DFT results

Calculations on monoclinic copper zirconium sulfide Cu2ZrS3 in C2/m, no. 12 with DFT (PBEsol) yield a shear modulus (Hill average) of 23.89 GPa, a Young's modulus (Hill average) of 63.41 GPa, a Poisson's ratio (Hill average) of 0.327, a longitudinal speed of sound in a polycrystal of 4.389 km/s and a transverse speed of sound in a polycrystal of 2.226 km/s.

With DFT (PBEsol), we obtain for TaRh in P4/mmm a density of states within about 0.2 eV of the Fermi level of 0.743 states/eV per atom, a mean Fermi velocity of 6.265 10⁵ m/s, a shear modulus (Hill average) of 95.25 GPa, a Young's modulus (Hill average) of 254.9 GPa, an elastic constant C11 of 429.0 GPa and an elastic constant C12 of 149.7 GPa.

With r2SCAN+rVV10, we obtain for Mo4S3SeTe4 in P3m1 (+1.6% biaxial strain in the (0001) plane) a lattice constant a of 3.415 Å, a lattice constant c of 26.59 Å, a density of 6.611 g/cm³, a mean distance to the nearest neighbour of 2.590 Å, a shortest distance from S to its first shell of neighbours of 2.460 Å and a longest distance from S to its first shell of neighbours of 2.467 Å.

Calculations on monoclinic antimony monohydride in P21/m, no. 11 with SCAN+rVV10 yield a theoretical band gap of 0.0 eV.

Calculations on Cs3H2F in Immm (+1.5% biaxial strain in the (001) plane, other dimensions held) with r2SCAN meta-GGA yield an energy relative to the unstrained cell of 1.318 meV/atom and a mean in-plane stress, positive in tension of 0.450 GPa.

Calculations on orthorhombic cesium gold arsenide Cs2AuAs in Cmcm, no. 63 with PET-OMAD-S+D3(BJ) (machine-learned potential) (remark: doubtful: it relaxed to a cell whose proportions differ from the given one's by over 8%; without LO-TO splitting) yield a highest zone-center phonon frequency of 219 cm⁻¹.

With DFT (PBEsol), we obtain for tetragonal Nb-In compound Nb3In in P4/mmm, no. 123 (remark: doubtful) a density of states within about 0.2 eV of the Fermi level of 0.642 states/eV per atom and a mean Fermi velocity of 3.093 10⁵ m/s.

With r2SCAN meta-GGA, we obtain for monoclinic lithium hydroselenide in Cc, no. 9 (+1.6% [001] uniaxial strain, lateral dimensions fixed) a lowest optical phonon at the zone centre (negative if imaginary) of 78.90 cm⁻¹.